At the a collision-limit estimate on CCSD(T)//PBE0-D3(BJ) level, the gas-phase reaction SiH3(NH2) → SiH2(NH2) + H (remark: not checked against measurements) shows a log10 of the upper-bound first-order rate constant (s⁻¹) in the high-pressure limit at 200 °C of -25.3, a log10 of the upper-bound first-order rate constant (s⁻¹) in the high-pressure limit at 300 °C of -18.0 and a log10 of the upper-bound first-order rate constant (s⁻¹) in the high-pressure limit at 400 °C of -12.8.

According to r2SCAN+rVV10, a Pca2_1 ZrO2 (101) slab in vacuum (12 cation layers) (P ∥ c, OH⁻(ads) on the P+ face and H⁺(ads) on the P− face, 1 of each per 37 Å² cell) (remark: not checked against measurements; sensitive to the arrangement of H; the k-mesh can miss a band edge) has an EA (bulk band edge, positive polar face) of 1.85 eV and an electron affinity χ of the negatively poled surface, referenced to the bulk conduction band minimum of 1.63 eV.

At the r2SCAN+rVV10 level, the reaction C5H5* → C5H4* + H* (ligand's decomposition on a metal; following CpH → C5H5* + H) on bare Rh(111) (0.99 nm² cell) (remark: r2SCAN+rVV10's magnetism here may be an artefact) shows a qB(reacting H, TS) of 0.01 e.

At the r2SCAN+rVV10 level, AlN (wurtzite), B content 4.17% of cation sites ((0001)-oriented film at +3% biaxial strain, single Al46B2N48 special quasirandom structure, monodomain) (remark: this method missed its lab check) shows an out-of-plane d33,f of a substrate-clamped film of 7.09 pm/V.

According to RPBE//rev-vdW-DF2, the surface reaction Al(N(CH3)2)I(ads) → AlI(ads) + N(CH3)2(ads) on Al-terminated γ-TiAl(110) (remark: this method puts whole depositions too far uphill) has a surface reaction energy ΔE, each adsorbate in its own cell of 0.41 eV.

At the harmonic transition-state theory on rev-vdW-DF2 level, the reaction Ru(EtCp)(dmpd)* → Ru(CH3C(CH)CHC(CH2)CH3)(EtCp)* + H* on Ru(0001) precovered with 1.3 (EtCp) per nm² (1.59 nm² cell, dmpd: 2,4-dimethylpentadienyl) (remark: this method missed its lab check on clean surfaces' barriers; the barrier may be too high, as the path starts above the reactants' lowest state; may be too fast, as any rise to the separated fragments isn't counted) shows a log10(kf/s⁻¹) at 200 °C of 7.2, a log10(kf/s⁻¹) at 300 °C of 8.1 and a log10(kf/s⁻¹) at 400 °C of 8.7.

According to ωB97M-V//ωB97X-D3(BJ), the gas-phase dissociative electron attachment e⁻ + MgFCl → MgF⁻ + Cl (remark: not checked against measurements) has a thermodynamic energy threshold E_thr at 0 K of 3.38 eV.

According to scalar-relativistic MP2, an isolated pair of neutral Kr and Bi atoms (lowest electronic state found, head-on collision, by centre-of-mass energy) (remark: not checked against measurements) has a classical turning point at 300 eV of 0.985 Å, a classical turning point at 1000 eV of 0.728 Å and a classical turning point at 3000 eV of 0.527 Å.

According to ωB97M-V//r2SCAN+rVV10, the reaction Ti* + HfCl4(g) → [1 Hf in Ti's place]* + TiCl4(g) at a top Ti atom (originally bonded to 5 O) on bare rutile TiO2(110) (1.15 nm² cell) (remark: not checked against measurements; sensitive to the slab's thickness) has a conversion reaction energy of 0.03 eV.

At the r²SCAN level, an In atom (bonded to 5 O; 2.44 Å from the defect) at an O vacancy holding two H (charge +2; as one H on metal and a hydroxyl; the missing O was bonded to 2 In and 1 Ga; nearest metals Ga at 1.8 Å, In at 2.3 Å, In at 2.4 Å, Ga at 3.2 Å and In at 3.4 Å) in InGaZnO4 (amorphous, low density, 5.24 g/cm³) (remark: such values missed their lab check, which had only other elements; a learned potential made the glass) shows a C_Q(¹¹⁵In) of 247 MHz and an EFG asymmetry parameter η of 0.87.

According to ωB97M-V without VV10//ωB97X-D3(BJ), gaseous ScEtCl2 (name: dichloro(ethyl)scandium) (remark: not checked against measurements) has a mean electronic polarisability at zero frequency of 12.9 Å³.

At the r2SCAN+rVV10 level, an N atom (bonded to 2 C and Zr; one of 3 alike) of intact adsorbed Zr(NMe2)4 on amorphous Si3N4 with areal densities of 4.3 × 10¹⁴ NH2/cm² and 4.3 × 10¹⁴ NH/cm² (areal coverage of 0.86 per square nanometer) (remark: one small patch, and a learned potential made the glass; the surface is metastable, as it has a lower form; partly dissociated, with a bond stretched by over 18%; a bond of the surface opens) shows a bonded N–C distance of 1.45 Å, a bonded N–Zr distance of 2.08 Å and a perpendicular height above the outermost heavy atom of the adsorbate-free substrate of 3.3 Å.

According to HSE06, a Si dangling bond (backed by three Si, a centre of the Pb family) with added S near the interface of Si4O5N2 on Si(001) (0.9 Å from interface 1 on the Si side) (remark: one site in one model; shallow levels aren't counted; a lower structure may be missing; the passivant also bonds to other atoms; a nearby site is lower; a lower state of another sort isn't counted; includes a wider rearrangement of the stack) has a charge state of lowest formation energy with EF at the silicon valence band edge of 1 e and a most stable charge state for a Fermi level at the Si conduction-band edge of -1 e.

At the HSE06 level, Cl in an interstitial position in zinc-blende BP (remark: a lower state may be missing; a charge may not be stable; this method missed its lab check) shows a lowest value of q among the stable charge states of -1 e.

At the vdW-DF2 level, atomic N adsorbed on W(110), with half a layer of O in threefold hollows (2×1) (surface concentration 0.88E14 cm-2) (remark: not checked against measurements; a bond of the surface opens) shows an adsorption energy E_ads (negative = exothermic) of -5.91 eV and an adsorption energy referenced to half a gas-phase N2 molecule of -0.80 eV.

At the LAK ΔSCF on r2SCAN geometries level, an In atom (neighbours O at 2.12, 2.16, 2.17, 2.20 and 2.33 Å; H at 1.90 Å; nearest metal In at 3.21 Å; 1.9 Å from the defect) at an O vacancy holding two H (charge 0; as two H on metals; the missing O was bonded to 4 In; nearest metals In at 2.0 Å, In at 2.2 Å, In at 2.3 Å, In at 2.6 Å and In at 3.7 Å) in glassy In2O3 (remark: not checked against measurements; a learned potential made the glass) shows an In 3d BE shift vs. mean In BE of the defect-free film of 0.13 eV.